Al$_4$Pd$_2$HfSc in No. 38 by r²SCAN => mean Bader charge (Sc) 1.55 e, mean Bader charge (Hf) 1.42 e, mean Bader charge (Pd) -3.26 e, mean Bader charge (Al) 0.89 e
Sn$_3$GaSr$_3$ in No. 12 by r²SCAN => mean Bader charge (Sr) 1.33 e, mean Bader charge (Ga) -0.47 e, mean Bader charge (Sn) -1.17 e
RhSc$_2$Ge in No. 11 by r²SCAN => mean Bader charge (Sc) 1.54 e, mean Bader charge (Rh) -1.74 e, mean Bader charge (Ge) -1.33 e
DyNiB4 in I4/mmm by r²SCAN => mean Bader charge (Dy) 1.78 e, mean Bader charge (Ni) -0.10 e, mean Bader charge (B) -0.42 e